Relaxed structures from a DFT study of atomic O adsorbed on Si-terminated tetragonal WSi2(112) precovered with 9.6 F per nm²

They can include metastable forms and reference structures, such as a clean host or a free molecule. Learned potentials proposed many of the starting structures, and made any amorphous part.

A slab (F12OSi60W24), relaxed in rev-vdW-DF2 with the first 48 atoms held:
97
Lattice="12.8777 0 0 -3.2607 9.6582 0 0 0 25" pbc="T T F"
Si 3.079 3.092 6
Si 9.518 3.092 6
Si -0.154 6.311 6
Si 6.285 6.311 6
Si 3.051 9.531 6
Si 9.49 9.531 6
Si 5.51 2.3 6.67
Si 11.949 2.3 6.67
Si 2.276 5.519 6.67
Si 8.715 5.519 6.67
Si -0.957 8.739 6.67
Si 5.482 8.739 6.67
W 1.479 1.485 7.322
W 7.918 1.485 7.322
W 4.685 4.705 7.322
W 11.124 4.705 7.322
W 1.451 7.924 7.322
W 7.89 7.924 7.322
Si 3.887 0.671 7.973
Si 10.326 0.671 7.973
Si 0.654 3.89 7.973
Si 7.093 3.89 7.973
Si 3.86 7.109 7.973
Si 10.299 7.109 7.973
Si 3.085 3.098 8.643
Si 9.524 3.098 8.643
Si -0.148 6.317 8.643
Si 6.29 6.317 8.643
Si 3.057 9.537 8.643
Si 9.496 9.537 8.643
W 5.493 2.283 9.294
W 11.932 2.283 9.294
W 2.26 5.503 9.294
W 8.699 5.503 9.294
W -0.973 8.722 9.294
W 5.465 8.722 9.294
Si 1.462 1.468 9.946
Si 7.901 1.468 9.946
Si 4.668 4.688 9.946
Si 11.107 4.688 9.946
Si 1.435 7.907 9.946
Si 7.874 7.907 9.946
Si 3.893 0.676 10.616
Si 10.332 0.676 10.616
Si 0.66 3.896 10.616
Si 7.099 3.896 10.616
Si 3.866 7.115 10.616
Si 10.304 7.115 10.616
W 3.051 3.082 11.236
W 3.038 9.518 11.224
W 9.495 9.511 11.214
W 9.514 3.093 11.277
W -0.157 6.319 11.261
W 6.292 6.32 11.311
Si 2.262 5.51 11.883
Si 5.492 8.719 11.907
Si -0.956 8.753 11.88
Si 5.481 2.283 11.969
Si 11.933 2.288 11.997
Si 8.691 5.491 12.041
Si 11.159 4.754 12.582
Si 7.921 7.943 12.589
Si 7.81 1.426 12.707
Si 4.62 4.636 12.684
Si 1.431 1.455 12.803
Si 1.415 7.879 12.786
W 3.864 7.126 13.136
W 10.357 7.172 13.149
W 3.909 0.686 13.188
W 10.362 0.672 13.192
W 0.679 3.922 13.164
W 7.089 3.927 13.219
Si 9.396 2.866 13.833
Si 3.024 3.075 13.802
Si 2.989 9.478 13.794
Si 9.476 9.46 13.768
Si -0.206 6.232 13.862
Si 6.021 6.142 13.986
Si 2.436 5.53 14.505
Si -0.858 8.81 14.506
Si 5.312 9.059 14.522
O 9.996 3.992 14.936
F 9.384 6.421 15.037
F -0.382 2.857 15.102
F 6.042 2.851 15.109
Si 8.601 4.914 15.053
F 6.784 6.91 15.245
Si 11.457 1.538 15.356
Si 4.847 1.668 15.36
F 2.309 5.45 16.108
F -0.98 8.689 16.108
F 5.183 9.057 16.123
F 12.499 0.57 16.166
F 5.621 0.697 16.39
F 3.881 2.461 16.385
F 10.541 1.98 16.588
F 8.102 4.846 16.56

A slab (F12OSi60W24), relaxed in rev-vdW-DF2 with the first 48 atoms held:
97
Lattice="12.8777 0 0 -3.2607 9.6582 0 0 0 25" pbc="T T F"
Si 3.079 3.092 6
Si 9.518 3.092 6
Si -0.154 6.311 6
Si 6.285 6.311 6
Si 3.051 9.531 6
Si 9.49 9.531 6
Si 5.51 2.3 6.67
Si 11.949 2.3 6.67
Si 2.276 5.519 6.67
Si 8.715 5.519 6.67
Si -0.957 8.739 6.67
Si 5.482 8.739 6.67
W 1.479 1.485 7.322
W 7.918 1.485 7.322
W 4.685 4.705 7.322
W 11.124 4.705 7.322
W 1.451 7.924 7.322
W 7.89 7.924 7.322
Si 3.887 0.671 7.973
Si 10.326 0.671 7.973
Si 0.654 3.89 7.973
Si 7.093 3.89 7.973
Si 3.86 7.109 7.973
Si 10.299 7.109 7.973
Si 3.085 3.098 8.643
Si 9.524 3.098 8.643
Si -0.148 6.317 8.643
Si 6.29 6.317 8.643
Si 3.057 9.537 8.643
Si 9.496 9.537 8.643
W 5.493 2.283 9.294
W 11.932 2.283 9.294
W 2.26 5.503 9.294
W 8.699 5.503 9.294
W -0.973 8.722 9.294
W 5.465 8.722 9.294
Si 1.462 1.468 9.946
Si 7.901 1.468 9.946
Si 4.668 4.688 9.946
Si 11.107 4.688 9.946
Si 1.435 7.907 9.946
Si 7.874 7.907 9.946
Si 3.893 0.676 10.616
Si 10.332 0.676 10.616
Si 0.66 3.896 10.616
Si 7.099 3.896 10.616
Si 3.866 7.115 10.616
Si 10.304 7.115 10.616
W 9.5 3.066 11.212
W 9.484 9.511 11.219
W 3.074 3.098 11.268
W -0.162 6.308 11.267
W 6.291 6.322 11.262
W 3.037 9.532 11.254
Si 2.279 5.523 11.877
Si -0.966 8.725 11.865
Si 5.524 2.288 11.989
Si 11.944 2.302 11.973
Si 8.734 5.478 11.977
Si 5.469 8.781 11.96
Si 7.935 7.929 12.622
Si 1.443 1.468 12.766
Si 7.93 1.46 12.779
Si 4.638 4.641 12.797
Si 11.093 4.661 12.783
Si 1.441 7.912 12.756
W 3.878 0.677 13.123
W 3.849 7.138 13.134
W 10.417 0.678 13.221
W 0.706 3.927 13.162
W 7.169 3.944 13.243
W 10.348 7.146 13.153
Si 6.275 6.176 13.736
Si 9.586 3.045 13.783
Si -0.188 6.279 13.838
Si 9.539 9.472 13.763
Si 3.04 3.062 13.866
Si 3.142 9.472 13.863
Si 2.287 5.631 14.491
Si -0.869 8.813 14.477
O 5.513 7.312 14.718
Si 5.144 1.536 15.008
F 6.144 2.885 15.121
F -0.318 3.037 15.055
F 9.393 6.266 15.073
Si 6.244 8.884 15.128
Si 11.579 1.657 15.298
Si 8.316 4.988 15.335
F -0.156 0.791 16.091
F 2.25 5.542 16.102
F -0.941 8.714 16.082
F 5.09 9.451 16.095
F 7.377 8.377 16.153
F 7.235 5.644 16.331
F 9.166 4.14 16.394
F 4.918 1.287 16.564
F 10.697 2.085 16.555

A slab (F12OSi60W24), relaxed in rev-vdW-DF2 with the first 48 atoms held:
97
Lattice="12.8777 0 0 -3.2607 9.6582 0 0 0 25" pbc="T T F"
Si 3.079 3.092 6
Si 9.518 3.092 6
Si -0.154 6.311 6
Si 6.285 6.311 6
Si 3.051 9.531 6
Si 9.49 9.531 6
Si 5.51 2.3 6.67
Si 11.949 2.3 6.67
Si 2.276 5.519 6.67
Si 8.715 5.519 6.67
Si -0.957 8.739 6.67
Si 5.482 8.739 6.67
W 1.479 1.485 7.322
W 7.918 1.485 7.322
W 4.685 4.705 7.322
W 11.124 4.705 7.322
W 1.451 7.924 7.322
W 7.89 7.924 7.322
Si 3.887 0.671 7.973
Si 10.326 0.671 7.973
Si 0.654 3.89 7.973
Si 7.093 3.89 7.973
Si 3.86 7.109 7.973
Si 10.299 7.109 7.973
Si 3.085 3.098 8.643
Si 9.524 3.098 8.643
Si -0.148 6.317 8.643
Si 6.29 6.317 8.643
Si 3.057 9.537 8.643
Si 9.496 9.537 8.643
W 5.493 2.283 9.294
W 11.932 2.283 9.294
W 2.26 5.503 9.294
W 8.699 5.503 9.294
W -0.973 8.722 9.294
W 5.465 8.722 9.294
Si 1.462 1.468 9.946
Si 7.901 1.468 9.946
Si 4.668 4.688 9.946
Si 11.107 4.688 9.946
Si 1.435 7.907 9.946
Si 7.874 7.907 9.946
Si 3.893 0.676 10.616
Si 10.332 0.676 10.616
Si 0.66 3.896 10.616
Si 7.099 3.896 10.616
Si 3.866 7.115 10.616
Si 10.304 7.115 10.616
W 3.057 3.074 11.22
W 3.031 9.516 11.226
W 9.514 3.098 11.297
W -0.142 6.318 11.295
W 6.289 6.311 11.31
W 9.489 9.524 11.261
Si 2.26 5.508 11.899
Si -0.956 8.729 11.906
Si 5.484 8.7 11.897
Si 5.478 2.277 11.975
Si 11.933 2.297 11.993
Si 8.685 5.497 12.066
Si 11.147 4.725 12.556
Si 1.463 7.916 12.639
Si 7.928 7.936 12.591
Si 7.792 1.415 12.71
Si 1.438 1.478 12.714
Si 4.617 4.616 12.692
W 10.32 0.67 13.148
W 3.878 7.12 13.136
W 3.899 0.681 13.192
W 0.699 3.942 13.152
W 7.085 3.922 13.228
W 10.384 7.161 13.164
Si 3.049 3.036 13.781
Si 2.958 9.44 13.809
Si 9.488 9.468 13.821
Si 9.36 2.845 13.86
Si -0.32 6.103 14.002
Si 6.036 6.145 13.989
Si 2.638 5.364 14.509
Si -0.999 8.944 14.541
Si 5.288 9.056 14.497
Si 11.604 1.565 15.014
F 6.027 2.829 15.122
F -0.268 2.908 15.073
O 9.894 3.811 15.136
Si 8.574 4.863 15.128
F 9.42 6.324 15.089
F 6.838 6.952 15.199
Si 4.84 1.634 15.369
F 0.296 6.723 15.411
F 2.646 5.24 16.111
F -1.198 8.977 16.139
F 5.206 9.068 16.102
F 5.636 0.667 16.388
F 3.866 2.402 16.401
F 11.449 1.303 16.572
F 7.995 4.864 16.608

A slab (F12OSi60W24), relaxed in rev-vdW-DF2 with the first 48 atoms held:
97
Lattice="12.8777 0 0 -3.2607 9.6582 0 0 0 25" pbc="T T F"
Si 3.079 3.092 6
Si 9.518 3.092 6
Si -0.154 6.311 6
Si 6.285 6.311 6
Si 3.051 9.531 6
Si 9.49 9.531 6
Si 5.51 2.3 6.67
Si 11.949 2.3 6.67
Si 2.276 5.519 6.67
Si 8.715 5.519 6.67
Si -0.957 8.739 6.67
Si 5.482 8.739 6.67
W 1.479 1.485 7.322
W 7.918 1.485 7.322
W 4.685 4.705 7.322
W 11.124 4.705 7.322
W 1.451 7.924 7.322
W 7.89 7.924 7.322
Si 3.887 0.671 7.973
Si 10.326 0.671 7.973
Si 0.654 3.89 7.973
Si 7.093 3.89 7.973
Si 3.86 7.109 7.973
Si 10.299 7.109 7.973
Si 3.085 3.098 8.643
Si 9.524 3.098 8.643
Si -0.148 6.317 8.643
Si 6.29 6.317 8.643
Si 3.057 9.537 8.643
Si 9.496 9.537 8.643
W 5.493 2.283 9.294
W 11.932 2.283 9.294
W 2.26 5.503 9.294
W 8.699 5.503 9.294
W -0.973 8.722 9.294
W 5.465 8.722 9.294
Si 1.462 1.468 9.946
Si 7.901 1.468 9.946
Si 4.668 4.688 9.946
Si 11.107 4.688 9.946
Si 1.435 7.907 9.946
Si 7.874 7.907 9.946
Si 3.893 0.676 10.616
Si 10.332 0.676 10.616
Si 0.66 3.896 10.616
Si 7.099 3.896 10.616
Si 3.866 7.115 10.616
Si 10.304 7.115 10.616
W 3.056 3.084 11.229
W 9.501 3.082 11.218
W 3.036 9.519 11.227
W -0.152 6.309 11.262
W 6.296 6.316 11.307
W 9.497 9.528 11.272
Si 2.268 5.515 11.877
Si -0.953 8.746 11.89
Si 5.487 8.71 11.899
Si 5.488 2.276 11.977
Si 11.877 2.315 12.017
Si 8.705 5.444 12.08
Si 7.886 1.509 12.626
Si 11.141 4.724 12.593
Si 7.928 7.955 12.594
Si 1.448 1.486 12.718
Si 4.638 4.631 12.667
Si 1.439 7.878 12.811
W 0.691 3.937 13.149
W 3.88 7.115 13.133
W 3.906 0.683 13.19
W 10.311 0.673 13.175
W 7.075 3.917 13.247
W 10.369 7.156 13.153
Si 3.03 3.058 13.787
Si -0.19 6.217 13.844
Si 9.546 9.446 13.844
Si 3.021 9.529 13.774
Si 6.058 6.141 13.97
Si 9.094 2.452 14.537
Si 2.523 5.46 14.496
Si -0.746 8.702 14.517
Si 5.297 8.974 14.514
Si 11.714 1.552 14.983
F -0.225 2.957 15.026
O 9.94 3.835 15.041
F 9.492 6.34 15.03
F 5.939 2.883 15.125
Si 8.625 4.878 15.062
F 6.899 6.967 15.142
Si 4.803 1.653 15.379
F 8.445 1.922 15.923
F 2.374 5.398 16.098
F -0.868 8.591 16.122
F 5.219 8.827 16.108
F 5.587 0.696 16.409
F 3.791 2.404 16.392
F 11.599 1.322 16.554
F 8.083 4.952 16.559

A slab (F12OSi60W24), relaxed in rev-vdW-DF2 with the first 48 atoms held:
97
Lattice="12.8777 0 0 -3.2607 9.6582 0 0 0 25" pbc="T T F"
Si 3.079 3.092 6
Si 9.518 3.092 6
Si -0.154 6.311 6
Si 6.285 6.311 6
Si 3.051 9.531 6
Si 9.49 9.531 6
Si 5.51 2.3 6.67
Si 11.949 2.3 6.67
Si 2.276 5.519 6.67
Si 8.715 5.519 6.67
Si -0.957 8.739 6.67
Si 5.482 8.739 6.67
W 1.479 1.485 7.322
W 7.918 1.485 7.322
W 4.685 4.705 7.322
W 11.124 4.705 7.322
W 1.451 7.924 7.322
W 7.89 7.924 7.322
Si 3.887 0.671 7.973
Si 10.326 0.671 7.973
Si 0.654 3.89 7.973
Si 7.093 3.89 7.973
Si 3.86 7.109 7.973
Si 10.299 7.109 7.973
Si 3.085 3.098 8.643
Si 9.524 3.098 8.643
Si -0.148 6.317 8.643
Si 6.29 6.317 8.643
Si 3.057 9.537 8.643
Si 9.496 9.537 8.643
W 5.493 2.283 9.294
W 11.932 2.283 9.294
W 2.26 5.503 9.294
W 8.699 5.503 9.294
W -0.973 8.722 9.294
W 5.465 8.722 9.294
Si 1.462 1.468 9.946
Si 7.901 1.468 9.946
Si 4.668 4.688 9.946
Si 11.107 4.688 9.946
Si 1.435 7.907 9.946
Si 7.874 7.907 9.946
Si 3.893 0.676 10.616
Si 10.332 0.676 10.616
Si 0.66 3.896 10.616
Si 7.099 3.896 10.616
Si 3.866 7.115 10.616
Si 10.304 7.115 10.616
W 3.075 3.093 11.239
W 9.496 3.074 11.212
W 3.044 9.526 11.233
W 9.49 9.506 11.234
W -0.159 6.311 11.27
W 6.277 6.316 11.256
Si 2.27 5.522 11.864
Si -0.944 8.74 11.884
Si 5.472 8.775 11.911
Si 5.507 2.307 11.997
Si 11.939 2.298 11.968
Si 8.725 5.485 11.987
Si 7.912 1.507 12.73
Si 7.924 7.918 12.699
Si 1.447 1.452 12.778
Si 4.652 4.673 12.789
Si 11.098 4.658 12.775
Si 1.444 7.909 12.792
W 3.842 7.143 13.11
W 3.933 0.693 13.191
W 10.375 0.681 13.197
W 0.704 3.914 13.161
W 10.365 7.148 13.156
W 7.146 3.96 13.271
Si 3.035 3.064 13.798
Si 9.571 3.071 13.795
Si -0.182 6.261 13.842
Si 6.361 6.266 13.759
Si 3.108 9.545 13.803
Si 9.51 9.477 13.786
Si 2.329 5.58 14.467
Si -0.898 8.865 14.508
O 5.388 7.282 14.714
Si 5.47 9.062 14.694
F 6.083 2.826 15.148
F -0.3 2.916 15.056
F 9.565 6.149 15.072
Si 11.473 1.633 15.322
Si 8.275 5.08 15.341
Si 4.871 1.649 15.371
F 2.318 5.518 16.077
F -1 8.727 16.11
F 12.442 0.679 16.226
F 7.363 6.118 16.197
F 5.256 9.339 16.256
F 5.591 0.674 16.433
F 3.894 2.479 16.362
F 10.578 2.249 16.494
F 8.817 4.163 16.525
